DFT-PBE run on Fe3Ni2 (C2/m), (100)-oriented surface, film thickness 5.8 Å finished: total magnetic moment per atom = 1.95 μB/atom
DFT-PBEsol run on VNiSi (F-43m), (110)-oriented surface, film thickness 3.8 Å finished: total magnetic moment per atom = 0.33 μB/atom
DFT-PBE run on BaMn2P2, film, in (101) orientation,, around 7 Å in thickness finished: total magnetic moment per atom = 0.85 μB/atom
rev-vdW-DF2 run on Cr2Cl3Br3 (R3) finished: total magnetic moment per atom = 0.75 μB/atom
DFT-PBE run on AuCrS2 (R-3m), (11-20)-oriented surface, film thickness 3.6 Å finished: total magnetic moment per atom = 0.75 μB/atom
DFT (LDA) run on ZnCoBr4, 2D sheet finished: total magnetic moment per atom = 0.50 μB/atom
LDA (VWN) run on MnSb4, film, in (110) orientation,, ~8 Å thick, outermost Sb replaced by Bi finished: total magnetic moment per atom = 0.69 μB/atom
DFT-PBEsol run on elemental iron (Fe), film, in (111) orientation,, ~7 Å thick, outermost Fe replaced by Ru finished: total magnetic moment per atom = 1.87 μB/atom
HSEsol run on lanthanum iron oxide (LaFeO3) (Pm-3m) finished: total magnetic moment per atom = 1.00 μB/atom; vs expt.: LaFeO3 (orthorhombic perovskite, Pnma): saturation moment per atom = 0.0088 μB (single crystal, in a saturating field, weak ferromagnetic moment of canted antiferromagnet)
DFT (LDA) run on TiMoFe2 (P4/mmm), (110) surface, 4.2 Å film finished: total magnetic moment per atom = 0.00 μB/atom
DFT-PBEsol run on fct iron platinum, (110)-oriented surface, film thickness 3.8 Å finished: total magnetic moment per atom = 1.80 μB/atom
rVV10 run on InCr3O4Cl4 (Pmm2), 2D sheet, thickness 1 layer finished: total magnetic moment per atom = 0.75 μB/atom
DFT-PBE run on NiO (Fm-3m) (remark: not the ground state) finished: total magnetic moment per atom = 0.76 μB/atom
DFT-PBEsol run on B2 CoFe (Pm-3m), (110) surface, 11.9 Å film finished: total magnetic moment per atom = 2.22 μB/atom
DFT-r2SCAN run on TiTa2VO8 (P2/m) finished: total magnetic moment per atom = 0.24 μB/atom
DFT-PBEsol run on Sr2ZrRuO6 (I4/m) finished: total magnetic moment per atom = 0.20 μB/atom
DFT-PBE run on hübnerite (manganese tungsten oxide), (001)-oriented surface, film thickness 10.0 Å finished: total magnetic moment per atom = 0.83 μB/atom
DFT (LDA) run on HfWVIrO8 (Pmmm) finished: total magnetic moment per atom = 0.12 μB/atom
DFT-PBE run on CoPtNi (P4/nmm) finished: total magnetic moment per atom = 0.91 μB/atom
DFT-PBEsol run on nickel (Ni) finished: total magnetic moment per atom = 0.67 μB/atom; vs expt.: saturation moment per atom = 0.604 μB (fcc)
DFT-PBEsol run on Nb2ZrTiO8 (Pm) finished: total magnetic moment per atom = 0.10 μB/atom
DFT-PBE run on D019 Fe3Ge (P63/mmc), (0001)-oriented surface, film thickness 6.2 Å finished: total magnetic moment per atom = 1.67 μB/atom
DFT-PBE run on Co4Ni3PtB4 (Amm2) finished: total magnetic moment per atom = 0.28 μB/atom
HSE03 run on Nb4CrN5 (I4/mmm), (110)-oriented surface, film thickness 8.6 Å (remark: not the ground state) finished: total magnetic moment per atom = 0.31 μB/atom